First-principles data

NbPd$_{3}$(101) [I4/mmm] on top of NaInSe$_{2}$(01$\bar{1}$2) [R$\bar{3}$m]
functional: r²SCAN+rVV10 with HSE06 band edges
remark: this method failed a lab check: a barrier's change between two metals on one substrate
electron barrier height: 0.487 eV
hole barrier height: 1.29 eV

Hf$_{0.6}$Tb$_{0.4}$O$_{1.8}$ deposited on 4H-SiC
functional: r²SCAN with hybrid band edges
remark: a learned potential made the glass; this method failed a lab check: barrier for electrons; 4f levels left out
CBO (Hf$_{0.6}$Tb$_{0.4}$O$_{1.8}$ minus 4H-SiC): 0.587 eV

I4/mmm La2BiO2(101) on P-4m2 AlInAs2(100) [zincblende (110)]
functional: r²SCAN+rVV10 with HSE06 band edges
remark: this method failed a lab check: a barrier's change between two metals on one substrate
electron barrier height: 0.257 eV
hole barrier height: 1.14 eV

NbB$_{2}$(0001) [P6/mmm] on top of As$_{2}$Te$_{3}$(100) [C2/m]
functional: r²SCAN+rVV10 with HSE06 band edges
remark: this method failed a lab check: a barrier's change between two metals on one substrate
electron barrier height: 0.414 eV
hole barrier height: 0.252 eV